Calculated properties

scandium manganese silicide ScMnSi (P-62m) by r²SCAN → elastic shear modulus 75 GPa, tensile modulus 178 GPa
TlBiPo2 (Fd-3m) by r²SCAN+rVV10 → elastic shear modulus 20 GPa, tensile modulus 50 GPa
cadmium indium gallium sulfide CdInGaS4 (R3m) by r²SCAN+rVV10 → elastic shear modulus 17 GPa, tensile modulus 44 GPa
ordered W0.5Mo0.5 (Fd-3m) by r²SCAN → elastic shear modulus 142 GPa, tensile modulus 367 GPa
rhenium cobalt boride ReCoB (Pnma) by GGA-PBE → elastic shear modulus 129 GPa, tensile modulus 344 GPa
VGa intermetallic (P4/mmm), NM calculation by r²SCAN → elastic shear modulus 72 GPa, tensile modulus 188 GPa
MnCuZn2 intermetallic (Fm-3m) by r²SCAN → elastic shear modulus 37 GPa, tensile modulus 100 GPa
HfNi3 intermetallic (R-3m) by r²SCAN → elastic shear modulus 92 GPa, tensile modulus 239 GPa
HfMo2 intermetallic (P6_3/mmc) by GGA-PBE → elastic shear modulus 63 GPa, tensile modulus 171 GPa
calcium bismuth vanadium oxide Ca2BiVO6 (Cmc2_1) by r²SCAN+rVV10 → elastic shear modulus 35 GPa, tensile modulus 90 GPa
titanium antimonide Ti2Sb (Cmce) by GGA-PBE → elastic shear modulus 39 GPa, tensile modulus 104 GPa
rhodium iridium sulfide RhIr3S6 (R3) by r²SCAN → elastic shear modulus 93 GPa, tensile modulus 236 GPa
thallous chloroplatinate (Tl2PtCl6) (Fm-3m) by r²SCAN → elastic shear modulus 10 GPa, tensile modulus 25 GPa
Fr2CdNiF6 (Fm-3m) by r²SCAN+U → elastic shear modulus 34 GPa, tensile modulus 89 GPa
Pd4Sn intermetallic (I4/m) by GGA-PBE → elastic shear modulus 35 GPa, tensile modulus 99 GPa
Sc3Tl (Pm-3m) by r²SCAN → elastic shear modulus 42.3 GPa, tensile modulus 105 GPa
molybdenum nickel boride Mo4NiB3 (I4/mcm) by r²SCAN → elastic shear modulus 144.6 GPa, tensile modulus 376 GPa
Y3PS3 (R3c) by r²SCAN → elastic shear modulus 40 GPa, tensile modulus 102 GPa
nickel palladium oxide Ni2PdO6 (P-31m) by r²SCAN+rVV10 → elastic shear modulus 51 GPa, tensile modulus 127 GPa
dilithium tetrafluoroberyllate (Li2BeF4) (Fd-3m) by r²SCAN → elastic shear modulus 56.5 GPa, tensile modulus 139 GPa
Ba2ScO3I (P4/nmm) by r²SCAN+rVV10 → elastic shear modulus 30 GPa, tensile modulus 73 GPa
CrVO4-type aluminium orthophosphate by r²SCAN → elastic shear modulus 103 GPa, tensile modulus 247 GPa [experiment: AlPO4 (berlinite, P3121): shear modulus = 33 GPa (298 K, isotropic average, constant electric field)]
Zr2In3 (P4/m) by r²SCAN → elastic shear modulus 54 GPa, tensile modulus 136 GPa
GdRu2 (P63/mmc) by r²SCAN → elastic shear modulus 27 GPa, tensile modulus 77 GPa
Zr2Co2In intermetallic (P4/mbm), NM calculation by r²SCAN → elastic shear modulus 59 GPa, tensile modulus 156 GPa
Hf3NiPd2Al3 (P-62m) by r²SCAN → elastic shear modulus 77 GPa, tensile modulus 198 GPa
TiNiSi-type MnNiSi by r²SCAN → elastic shear modulus 89 GPa, tensile modulus 224 GPa
radium praseodymium tungsten oxide Ra9Pr4W11O48 (P-4) by r²SCAN → elastic shear modulus 26 GPa, tensile modulus 70 GPa
CaIr4CdB4 (F222) by r²SCAN → elastic shear modulus 58 GPa, tensile modulus 159 GPa
AlB2-type holmium diboride by GGA-PBE → elastic shear modulus 157.7 GPa, tensile modulus 361 GPa
ScNi2Be3 intermetallic (P6/mmm) by r²SCAN → elastic shear modulus 72 GPa, tensile modulus 185 GPa
calcium tantalum boride CaTa2B6 (P6/mmm) by GGA-PBE → elastic shear modulus 191.5 GPa, tensile modulus 444 GPa